Calculated properties

Compound  Symmetry  Method  Remark  Result
RbBeP  P-6m2  PET-OMAD-S (machine-learned potential)  -  Voigt–Reuss–Hill shear modulus 34.41 GPa; Hill-averaged Young's modulus 81.20 GPa; elastic stiffness coefficient c11 122.1 GPa; elastic stiffness coefficient c12 18.97 GPa; elastic stiffness coefficient c13 8.64 GPa; elastic stiffness coefficient c33 76.02 GPa
Ba2SrO3  Immm  DFT-PBEsol  -  Voigt–Reuss–Hill shear modulus 42.34 GPa; Hill-averaged Young's modulus 108.2 GPa; Poisson's ratio (Voigt–Reuss–Hill average) 0.278; polycrystalline P-wave velocity 4.850 km s⁻¹; transverse elastic wave velocity in the polycrystal 2.689 km s⁻¹
CuCd2GaSe4  I-4  PET-MAD-S 1.6 (machine-learned potential)  -  Voigt–Reuss–Hill shear modulus 20.49 GPa; Hill-averaged Young's modulus 54.78 GPa; elastic stiffness coefficient c11 73.11 GPa; elastic stiffness coefficient c12 48.00 GPa; elastic stiffness coefficient c13 47.95 GPa; elastic stiffness coefficient c33 69.58 GPa
BaPdAlGa  R3m  PET-MAD-S 1.6 (machine-learned potential)  -  Voigt–Reuss–Hill shear modulus 25.14 GPa; Hill-averaged Young's modulus 66.09 GPa; elastic stiffness coefficient c11 121.3 GPa; elastic stiffness coefficient c12 64.89 GPa; elastic stiffness coefficient c13 24.49 GPa; elastic stiffness coefficient c33 85.89 GPa
CaScZn4  F-43m  PET-OMat-S (machine-learned potential)  -  Voigt–Reuss–Hill shear modulus 28.98 GPa; Hill-averaged Young's modulus 75.00 GPa; elastic stiffness coefficient c11 91.53 GPa; elastic stiffness coefficient c12 45.16 GPa; elastic stiffness coefficient c44 33.65 GPa; Poisson's ratio (Voigt–Reuss–Hill average) 0.294
ZrTiLiIn  P4mm  MACE-MPA-0 (machine-learned potential)  -  Voigt–Reuss–Hill shear modulus 24.30 GPa; Hill-averaged Young's modulus 65.12 GPa; elastic stiffness coefficient c11 71.23 GPa; elastic stiffness coefficient c12 59.56 GPa; elastic stiffness coefficient c13 69.59 GPa; elastic stiffness coefficient c33 96.24 GPa
Ba2Lu2AgAuSe2Te4  Amm2  PET-OMAD-S (machine-learned potential)  -  Voigt–Reuss–Hill shear modulus 20.18 GPa; Hill-averaged Young's modulus 52.23 GPa; Poisson's ratio (Voigt–Reuss–Hill average) 0.294; polycrystalline P-wave velocity 2.989 km s⁻¹; transverse elastic wave velocity in the polycrystal 1.615 km s⁻¹; θD^el 175.5 K
MnCo2S4  P-1  SevenNet-0 (machine-learned potential)  not the ground state  Voigt–Reuss–Hill shear modulus 36.92 GPa; Hill-averaged Young's modulus 92.80 GPa; frequency of the highest optical mode at Γ in the computed cell 375.9 cm-1; Poisson's ratio (Voigt–Reuss–Hill average) 0.257; polycrystalline P-wave velocity 4.706 km s⁻¹; transverse elastic wave velocity in the polycrystal 2.691 km s⁻¹
MgTlBiCl6  P312  PET-OMat-S (machine-learned potential)  -  Voigt–Reuss–Hill shear modulus 6.01 GPa; Hill-averaged Young's modulus 16.00 GPa; elastic stiffness coefficient c11 32.76 GPa; elastic stiffness coefficient c12 18.36 GPa; elastic stiffness coefficient c13 10.75 GPa; elastic stiffness coefficient c33 14.65 GPa
CsAlSeS  Ama2  PET-OMAD-S (machine-learned potential)  -  Voigt–Reuss–Hill shear modulus 6.72 GPa; Hill-averaged Young's modulus 17.37 GPa; frequency of the highest optical mode at Γ in the computed cell 490.9 cm-1; mixing energy relative to CsAlS2 and CsAlSe2 in the Ama2 structure -7.306 meV atom⁻¹; Poisson's ratio (Voigt–Reuss–Hill average) 0.293; polycrystalline P-wave velocity 2.665 km s⁻¹
Cd2Sn2AsBiSb2  C2  DFT-PBEsol  -  Voigt–Reuss–Hill shear modulus 17.52 GPa; Hill-averaged Young's modulus 46.21 GPa; Poisson's ratio (Voigt–Reuss–Hill average) 0.319; polycrystalline P-wave velocity 3.265 km s⁻¹; transverse elastic wave velocity in the polycrystal 1.684 km s⁻¹; θD^el 174.6 K
V3Ru  Pm-3n  PET-OMAD-S (machine-learned potential)  -  Voigt–Reuss–Hill shear modulus 89.43 GPa; Hill-averaged Young's modulus 236.7 GPa; elastic stiffness coefficient c11 366.4 GPa; elastic stiffness coefficient c12 152.1 GPa; elastic stiffness coefficient c44 79.24 GPa; Poisson's ratio (Voigt–Reuss–Hill average) 0.324
ZnIn2SnN4  I-4  PET-OMAD-S (machine-learned potential)  -  Voigt–Reuss–Hill shear modulus 56.55 GPa; Hill-averaged Young's modulus 149.0 GPa; elastic stiffness coefficient c11 180.2 GPa; elastic stiffness coefficient c12 116.4 GPa; elastic stiffness coefficient c13 113.7 GPa; elastic stiffness coefficient c33 177.2 GPa
BaRu2Sn2  I4/mmm  SevenNet-l3i5 (machine-learned potential)  -  Voigt–Reuss–Hill shear modulus 17.20 GPa; Hill-averaged Young's modulus 48.14 GPa; elastic stiffness coefficient c11 117.9 GPa; elastic stiffness coefficient c12 76.70 GPa; elastic stiffness coefficient c13 61.53 GPa; elastic stiffness coefficient c33 93.97 GPa
TiRu2PtAl2  Cmmm  DFT-HSE06  -  Voigt–Reuss–Hill shear modulus 130.4 GPa; Hill-averaged Young's modulus 329.2 GPa; Poisson's ratio (Voigt–Reuss–Hill average) 0.262; polycrystalline P-wave velocity 6.348 km s⁻¹; transverse elastic wave velocity in the polycrystal 3.607 km s⁻¹; θD^el 498.0 K
V6Mo3ZnRu2  Immm  MACE-MPA-0 (machine-learned potential)  -  Voigt–Reuss–Hill shear modulus 85.90 GPa; Hill-averaged Young's modulus 230.7 GPa; Poisson's ratio (Voigt–Reuss–Hill average) 0.343; polycrystalline P-wave velocity 6.503 km s⁻¹; transverse elastic wave velocity in the polycrystal 3.183 km s⁻¹; θD^el 441.1 K